First-principles data

[ωB97X-D3(BJ)] gaseous CH2F⁻, singlet, anion of: fluoromethyl radical: ZPE = 0.632 eV
[DFT-PBEsol] wurtzite GaN, defect pair of a vacancy on the N sublattice and an As atom occupying a N lattice site, most stable configuration on the diffusion path (remark: a rival form or path lies close; not checked against measurements): lowest principal value of the elastic dipole tensor for q = +1, EF = E_VBM (positive = expansive) = 14.4 eV, middle eigenvalue of the elastic dipole tensor, charge state +1, EF at the valence band maximum (positive for lattice expansion) = 19.3 eV, P_max(q = +1, EF = E_VBM), largest eigenvalue of the elastic dipole tensor (positive = expansion) = 20.6 eV
[ωB97M-V/C-PCM//B3LYP-D4] oxidation of the Si–Si bond in the silicon cluster model Si(OH)2F–SiH3 by aqueous peracetic acid, microsolvated by 3 additional H2O, c(etchant) = 1 mol/L, oxidation in multiple steps (remark: this method missed its lab check): Gibbs free energy barrier at 25 °C (largest rise from the reactants or any preceding minimum) = 70.1 kJ mol⁻¹, log10 k (Eyring, per bond, k in s⁻¹, 25 °C, 1 M etchant) = 0.5
[PBEsol ΔSCF on r2SCAN+rVV10 geometries] hydroxylated m-HfO2(-111) with terminal and bridging OH coverages of 2.3 and 2.3 nm⁻², surface Hf atom (bonded to 6 O, and to C of the adsorbate; 1.9 Å below the adsorbate-free surface's top heavy atom) beside intact adsorbed CO, θ = 0.76 nm⁻² (remark: its lab check passed, but had no case like this; less sure for a transition metal in a compound): Hf 4f7/2 relative binding energy (substrate line set to zero) = -0.15 eV
[HSE06 on r2SCAN geometries] InGaZnO4 in the amorphous phase, O atom (bonded to 2 In and 2 Zn; 3.16 Å from the defect) at an O vacancy (charge 0; the missing O was bonded to 3 In and 1 Zn; nearest metals In at 1.5 Å, In at 2.0 Å, In at 2.4 Å, Zn at 2.5 Å and Zn at 3.1 Å) (remark: such values missed their lab check; a learned potential made the glass): ¹⁷O C_Q = 4.12 MHz
[r2SCAN+rVV10] In-substituted wurtzite AlN (8.33% cation-site substitution), (0001) film, εxx = εyy = +2%, single SQS cell (Al44In4N48), lowest unconstrained switching pathway found, 48 f.u. switched: transition-state volume per cation = 22.30 Å^3, c/a ratio at the transition state = 1.570, calculated energy gap (at the transition state) = 3.46 eV
[transition-state theory on HSE06-D3(BJ)//r2SCAN+rVV10] amorphous Si3N4 with 4.3 NH2 and 4.3 NH per nm², reaction [C2H3O2]* + MoO2Br2 → Br* + [C2H3O2]MoO2Br at a full inhibitor layer of acetic acid (bound by AcOH + NH2* → C2H3O2* + NH3; 4.3 per nm²), 1.16 nm² cell, gas at 10 Pa (remark: not checked against measurements; from a constrained structure, not a true saddle; its edge-sharing tetrahedra may be unusually reactive; one patch of a glass that a learned potential made; the separated products may be too high; the slab has a lower form; with estimated vibrations): log10(r_net / s⁻¹) per site at 250 °C, competing reactions neglected = -13.5, log10(r_net / s⁻¹) per site at 400 °C, competing reactions neglected = -10.6, log10(r_net / s⁻¹) per site at 550 °C, competing reactions neglected = -8.8
[r2SCAN+rVV10] initially clean, siloxane-terminated α-quartz SiO2(0001) surface after adsorption of 2.8 HBr molecules per nm², surface unit cell of 1.44 nm² (remark: a rebuilt layer, which a real surface needn't reach; from a provisional projection): avg. ICOHP (O–Si back bonds, intact), before modification, surface O binding 1 added H = -8.97 eV, ⟨ICOHP⟩ of intact O–Si backbonds, after modification, surface O with 1 added H = -9.32 eV
[transition-state theory on r2SCAN+rVV10] otherwise Cl-covered Si(001)-2×1, reaction Si4H10(g) → Si2H5* + Si2H5* (dissociative adsorption) at the two atoms of one dimer (bare Si and bare Si), 2.36 nm² cell (remark: this method missed its lab check on barriers; a lower path may exist): log10 of the gas-surface reaction rate in s⁻¹ per free site at a reactant gas pressure of 1 Torr and 400 °C = 0.4, log10 of the gas-surface reaction rate in s⁻¹ per free site at a reactant gas pressure of 1 Torr and 600 °C = 0.3, log10 of the gas-surface reaction rate in s⁻¹ per free site at a reactant gas pressure of 1 Torr and 800 °C = 0.3, log10 of the gas-surface reaction rate in s⁻¹ per free site at a reactant gas pressure of 1 Torr and 1000 °C = 0.3, common logarithm of the rate constant in s⁻¹ for the adsorbed reactant to cross the barrier at 400 °C = 7.6, common logarithm of the rate constant in s⁻¹ for the adsorbed reactant to cross the barrier at 600 °C = 8.8
[DFT (LDA)] TiO2 in the anatase structure, (112)-oriented film under -0.5% biaxial strain, space group C2/c, axes of the ideal anatase cell with a ≤ b (remark: the same calculation in PBEsol on the r2SCAN+rVV10 structure missed its lab check): aa component of the electronic dielectric tensor = 6.90, bb component of the electronic dielectric tensor = 6.90, high-frequency dielectric constant along c = 6.28
[HISS + transition-state theory with r2SCAN prefactors] vacant O site in amorphous Ga–Zn oxide (Ga:Zn = 1:1), 162-atom model no. 5 (remark: a learned potential made the glass; not checked against measurements; the highest saddle's energy is only estimated; a lower path may be missing): activation energy for defect diffusion (charge +2, 100–400 °C) = 1.73 eV, log10 of the diffusion prefactor in cm²/s (charge +2, 100 to 400 °C) = -0.3
[DFT-PBEsol] ZrO2 in the polar orthorhombic Pca2_1 phase, (111) thin film, +3% biaxial misfit strain, collective polarization reversal with the roles of the polar and spacer layers interchanged (remark: not checked against measurements): spontaneous polarization Ps (half the switched charge along c) = 43.6 μC cm⁻²
[DFT-PBEsol] Co at the Σ7 (111) twist grain boundary in fcc Cu, one solute atom per 1.16 nm² (remark: only its sign in r2SCAN was checked against measurements): change in Griffith work of interfacial separation per solute atom (Rice-Wang, negative if embrittling), solute at the energetically preferred site on either fracture surface = 0.03 eV
[r2SCAN on PBEsol geometries] TiAl (P4/mmm), antisite disorder, long-range order parameter 0.90, where 1 is ordered and 0 random: approximate relative contribution of titanium to the PDOS at EF = 98 %, approximate relative contribution of aluminum to the PDOS at EF = 2 %
[BEEF-vdW + harmonic transition-state theory on rescaled rev-vdW-DF2 geometries and vibrations] outward diffusion of C at the Nb(110) surface, 1.6 C atoms/nm², from its most stable site up to 2.15 Å deep to that on the surface: decimal logarithm of the rate constant k in reciprocal seconds at 200 °C = 1.3, decimal logarithm of the rate constant k in reciprocal seconds at 300 °C = 3.4, decimal logarithm of the rate constant k in reciprocal seconds at 400 °C = 4.9
[PBEsol ΔSCF on HSE06 geometries] Si4O5N2/Si(001), O atom (bonded to 2 Si at 1.63 to 1.65 Å with an angle of 121°; 5.3 Å from the defect's centre; 1.9 Å into the Si from the interface) at interstitial H (charge -1; 0.7 Å into the Si from the interface) in a stack (remark: atoms' shifts narrowly missed their lab check; one small model of the interface): defect-induced shift in the O 1s binding energy of the same atom = -0.19 eV, initial-state O 1s binding energy shift relative to the same atom in the defect-free structure = -0.19 eV, final-state relaxation contribution to the O 1s BE shift vs. the same atom with no defect = 0.00 eV